We ran transition-state theory on r²SCAN+rVV10 on the reaction O-[C3H9Si]* + Si(OH)(OtBu)3 → O-Si(OtBu)3* + [C3H9Si]OH (Si(OH)(OtBu)3 = tris(tert-butoxy)(hydroxy)silane) at a full inhibitor layer of (dimethylamino)trimethylsilane (bound by SiMe3(NMe2) + H* → SiC3H9* + C2H7N; 0.7 per nm²) on methylated amorphous SiO2 (a model of SiOCH), with 2.8 Si-CH3 and 1.4 OH per nm² (1.45 nm² cell, gas at 10 Pa) (remark: not checked against measurements; a higher saddle may lie on the way; from a constrained structure, not a true saddle; one patch of a glass that a learned potential made; the slab may have a lower form; with estimated vibrations) and found that its log10 of the frequency factor for reaction of the adsorbed molecule in s⁻¹ at 250 °C is 12.1 and its log10 of the rate constant from the adsorbed state in s⁻¹ at 250 °C is -19.3. When the reaction Ru(tmm)(CO)3 → C7H5O3Ru* + H* (by C-H scission; Ru(tmm)(CO)3 = tricarbonyl(trimethylenemethane)ruthenium) at a full inhibitor layer of imidazole (bound by imidazole → C3H3N2* + ½ H2; 4.4 per nm²) on clean Ru(0001) surface (1.57 nm² cell) is calculated with r²SCAN+rVV10 (remark: the inhibitors move aside, over an unknown barrier), the reacting C-H distance at the transition state is 1.55 angstrom, the reacting H-Ru distance at the transition state is 3.09 angstrom and the reacting C-Ru distance at the transition state is 3.27 angstrom. We ran transition-state theory on ωB97M-V//r²SCAN+rVV10 on the reaction Si-H* + Ru(acac)2(CO)2 → Si-Ru(acac)(CO)2* + Hacac (Ru(acac)2(CO)2 = bis(acetylacetonato)dicarbonylruthenium) on Si(100)-(2×1):H with one H per dimer atom (2.36 nm² cell, gas at 10 Pa) (remark: r2SCAN+rVV10 missed its lab check on sticking probabilities; the saddle may be that of another motion) and found that its log10 of the net turnover frequency in s⁻¹ at 150 °C, neglecting competing reactions is -12.8, its log10 of the net turnover frequency in s⁻¹ at 250 °C, neglecting competing reactions is -10.8, its log10 of the net turnover frequency in s⁻¹ at 350 °C, neglecting competing reactions is -9.3 and its log10 of the net turnover frequency in s⁻¹ at 450 °C, neglecting competing reactions is -8.3. When the reaction O-H* + Ru(tmm)(CO)3 → O-Ru(CO)3(tmm·H)* (Ru(tmm)(CO)3 = tricarbonyl(trimethylenemethane)ruthenium) at a full inhibitor layer of butylphosphonic acid (bound by BuPO3H2 + OH* → PC4H10O3* + H2O; 3.4 per nm²), less one molecule per cell, on amorphous MoO3 with 4.1 OH per nm² (a model of molybdenum's native oxide) (1.46 nm² cell) is calculated with rev-vdW-DF2//r²SCAN+rVV10 (remark: not checked against measurements; a structure isn't fully relaxed; from a constrained structure, not a true saddle; one patch of a glass that a learned potential made; the reference layer relaxed to a lower form), the activation barrier relative to the adsorbed state is 1.75 eV. We ran r²SCAN+rVV10 on the reaction MoCl5 → MoCl4* + Cl* at a full inhibitor layer of butanethiol (bound by BuSH → C4H9S* + ½ H2; 5.3 per nm²), less one molecule per cell, on O-precovered W(110) (θ = 0.5 ML, threefold hollows, 2×1 structure) (1.70 nm² cell) (remark: not checked against measurements; a product has no bond to the surface, and might desorb; the reference layer relaxed to a lower form) and found that its ΔEr for forming the adsorbed products from the non-interacting reactants is -1.81 eV. We ran transition-state theory on optB88-vdW//r²SCAN+rVV10 on the reaction HfCl4 → HfCl3* + Cl* at a full inhibitor layer of phenylphosphonic acid (bound by PhPO3H2 + OH* → PC6H5O3* + H* + H2O; 3.3 per nm²), less one molecule per cell, on amorphous HfO2 with 6.7 OH per 100 Å² of surface (1.19 nm² cell, gas at 10 Pa) (remark: not checked against measurements; in the adsorbed product the ligand only bridges to the surface; one patch of a glass that a learned potential made; the product can fall back, so it assumes a further step that takes 1 s; with estimated vibrations) and found that its log10 of the net turnover frequency in s⁻¹ at 150 °C, neglecting competing reactions is -6.6, its log10 of the net turnover frequency in s⁻¹ at 250 °C, neglecting competing reactions is -5.2 and its log10 of the net turnover frequency in s⁻¹ at 350 °C, neglecting competing reactions is -5.2. We ran ωB97M-V//r²SCAN+rVV10 on MoO2Cl2 adsorbed on a full inhibitor layer of (dimethylamino)dimethyl(3,3,3-trifluoropropyl)silane (bound by SiMe2(C2H4CF3)(NMe2) + H* → SiC5H10F3* + C2H7N; 1.8 per nm²) on amorphous Al2O3 with 7.2 OH per 100 Å² of surface (1.11 nm² cell) (remark: not checked against measurements; one patch of a glass that a learned potential made; the slab has a lower form) and found that its molecular E_ads, negative for exothermic adsorption is -0.43 eV. We ran r²SCAN+rVV10 on the reaction N-H* + Mo(PhEt)2 → N-Mo(PhEt)(PhEt·H)* (Mo(PhEt)2 = bis(ethylbenzene)molybdenum) on β-Si3N4(0001) with 6.0 × 10¹⁴ cm⁻² OH and 6.0 × 10¹⁴ cm⁻² NH (1.50 nm² cell) (remark: a structure isn't fully relaxed; the path runs on past a lower product; the slab has a lower form) and found that its d(H–C) of the new bond in the product is 1.17 angstrom and its d(Mo–N) of the new bond in the product is 2.37 angstrom.